{"formula": "Ga2B2N3Sb", "sg": "No. 160", "xc": "r2SCAN", "crystallographic density Dx [g cm⁻³]": 5.705, "nearest-neighbor distance averaged over all atoms [angstrom]": 1.747, "cell length a [angstrom]": 3.209, "lattice parameter c [angstrom]": 31.82, "Sb-site bond length averaged over the 3 nearest neighbours [angstrom]": 2.163}
{"formula": "Pt6Ag2Zn", "sg": "No. 69", "xc": "r2SCAN", "cell length a [angstrom]": 3.906, "b lattice parameter [angstrom]": 11.77, "lattice parameter c [angstrom]": 12.08, "crystallographic density Dx [g cm⁻³]": 17.36, "nearest-neighbor distance averaged over all atoms [angstrom]": 2.754, "shortest center-to-vertex distance in the Ag coordination polyhedron [angstrom]": 2.758}
{"formula": "N3Cl", "sg": "No. 36", "case": "P = 2 GPa", "xc": "vdW-DF", "effective mass of electrons [m0]": 1.50}
{"formula": "CuIF6", "sg": "No. 156", "xc": "PET-MAD-S 1.6 (machine-learned potential)", "formation energy from the elements [eV atom⁻¹]": -1.46}
{"formula": "FePt2Ni", "sg": "No. 10", "xc": "EAM (force field)", "V/N [Å³ per atom]": 12.6}
{"formula": "Zr2Co2Ni", "sg": "No. 71", "case": "ε_biax = -1.6% in the (001) plane", "xc": "PBEsol", "N(E) within ~0.2 eV of EF [states/eV per atom]": 1.109, "strain energy [meV atom⁻¹]": 5.504, "average in-plane stress (tensile positive) [GPa]": -4.058}
{"formula": "Y3GaO6", "sg": "No. 146", "xc": "r2SCAN+D3(BJ)-ATM", "effective mass of electrons [m0]": 0.48}
{"formula": "Zr2Ti4GeAs2", "sg": "No. 38", "case": "ε_biax = +1% in the (001) plane", "xc": "HLE17", "N(E) within ~0.2 eV of EF [states/eV per atom]": 0.546}